According to PBEsol (partly with r2SCAN force constants) + T-matrix and Boltzmann transport, C-site Zr in 4H-SiC (4H polytype, C k site, charge state +2, Zr relaxed off-site, free-carrier scattering neglected, defect concentration 1×10²⁰ cm⁻³) (remark: the same calculation in r2SCAN missed its lab check on dopants that give free carriers; the defect's scattering is probably a little low; from a small supercell, whose images affect the defect strongly) has a κL (⊥ c, 300 K) of 110 W/m·K and a κph(300 K) along c of 108 W/m·K.